Compound & Case & Functional & Remark & ω_soft (E ∥ a) [1/cm] & Soft-mode wavenumber along b [1/cm] & Soft-mode frequency along the c axis [1/cm] & a-axis soft-mode contribution normalized to the a-axis ionic dielectric constant & Soft-mode fraction of the ionic dielectric constant along b & Relative weight of the soft mode in the phonon part of the permittivity (E ∥ c) \\
\hline
perovskite CaZrO3 & (001) film at -2% biaxial strain, space group P21/m, pseudocubic axes a ≤ b & LDA & the same calculation in r2SCAN+rVV10 missed its lab check; r2SCAN+rVV10 missed a lab check of how strain shifts anatase's soft mode & 215 & 81 & 120 & 0.22 & 0.49 & 0.26 \\
anatase TiO2 with 1 Zr for Ti in 8 formula units & (101) film at +2% biaxial strain, space group P1, the ideal anatase cell's axes & LDA & the same calculation in r2SCAN+rVV10 missed its lab check; the cell is polar, so this may be a frozen ferroelectric's response; r2SCAN+rVV10 missed a lab check of how strain shifts anatase's soft mode & 126 & 69 & 291 & 0.14 & 0.32 & 0.28 \\
perovskite KTaO3 & (001) film at +3% biaxial strain, space group Amm2, pseudocubic axes a ≤ b & r²SCAN+rVV10 & this method missed its lab check; r2SCAN+rVV10 missed a lab check of how strain shifts anatase's soft mode; the soft mode is very sensitive to the pseudopotentials & 225 & 225 & 230 & 0.46 & 0.44 & 0.86 \\
perovskite compound SrTiO3 & (111) film clamped to the lattice of BaSnO3, space group Cc, pseudocubic axes a ≤ b ≤ c & GGA-PBEsol & the same calculation in r2SCAN+rVV10 missed its lab check; the cell is polar, so this may be a frozen ferroelectric's response; r2SCAN+rVV10 missed a lab check of how strain shifts anatase's soft mode; omits the quantum motion that keeps real SrTiO3 non-polar & 121 & 82 & 81 & 0.34 & 0.19 & 0.18 \\
Ruddlesden-Popper Ca4Ti3O10 & stress-free, space group P21/c, the ideal Ruddlesden-Popper cell's axes a ≤ b & r²SCAN+rVV10 & this method missed its lab check; the Ruddlesden-Popper cell can't hold tilts that may lower it & 82 & 82 & 229 & 0.27 & 0.27 & 0.23 \\
SrTiO3 in the perovskite structure with 1 vacant Ti site and 2 vacant O sites for every 8 formula units & stress-free P1 cell, most stable ordering found, pseudocubic frame with a ≤ b ≤ c & GGA-PBEsol & the same calculation in r2SCAN+rVV10 missed its lab check; the cell is polar, so this may be a frozen ferroelectric's response; omits the quantum motion that keeps real SrTiO3 non-polar & 73 & 51 & 41 & 0.12 & 0.23 & 0.21 \\
perovskite compound SrTiO3 & (110) film clamped to the lattice of SrRuO3, space group Cc, pseudocubic axes a ≤ b & GGA-PBEsol & the same calculation in r2SCAN+rVV10 missed its lab check; functionals disagree on how polar it is; the cell is polar, so this may be a frozen ferroelectric's response; r2SCAN+rVV10 missed a lab check of how strain shifts anatase's soft mode; omits the quantum motion that keeps real SrTiO3 non-polar & 35 & 35 & 30 & 0.15 & 0.15 & 0.32 \\
SrTiO3 (perovskite, 8 f.u. cell, 4 Ca in place of Sr) & one quasi-random cell, (110) film clamped to the lattice of SrRuO3, space group Pm, pseudocubic axes a ≤ b & LDA & the same calculation in r2SCAN+rVV10 missed its lab check; the perovskite cell's tilts and polarity may come from its cation order; functionals give different space groups; for one orientation of the dopants; the cell is polar, so this may be a frozen ferroelectric's response; r2SCAN+rVV10 missed a lab check of how strain shifts anatase's soft mode; omits the quantum motion that keeps real SrTiO3 non-polar & 49 & 72 & 65 & 0.61 & 0.15 & 0.88 \\
perovskite SrTiO3 with 7 Ca for Sr in 8 formula units & one quasi-random cell, stress-free, space group Pm, pseudocubic axes a ≤ b ≤ c & r²SCAN+rVV10 & this method missed its lab check; functionals disagree on how polar it is; the cell is polar, so this may be a frozen ferroelectric's response; omits the quantum motion that keeps real SrTiO3 non-polar & 65 & 51 & 89 & 0.40 & 0.92 & 0.61 \\
perovskite compound AgNbO3 & sp. gr. P21/c, zero applied stress, pseudo-cubic basis with c ≥ b ≥ a & r²SCAN+rVV10 & this method missed its lab check & 156 & 156 & 200 & 0.47 & 0.47 & 0.20 \\
rutile TiO2 & (100) film at +0.5% biaxial strain, space group Pnnm, the ideal rutile cell's axes & r²SCAN+rVV10 & this method missed its lab check; r2SCAN+rVV10 missed a lab check of how strain shifts anatase's soft mode; undoped rutile TiO2 comes out much too soft & 105 & 94 & 85 & 0.99 & 0.99 & 1 \\
SrTiO3 (perovskite, 8 f.u. cell, 6 Sn in place of Ti) & P21, one SQS, σ_ij = 0, pseudocubic frame with a ≤ b ≤ c & LDA & the same calculation in r2SCAN+rVV10 missed its lab check; omits the quantum motion that keeps real SrTiO3 non-polar & 116 & 149 & 239 & 0.13 & 0.14 & 0.15 \\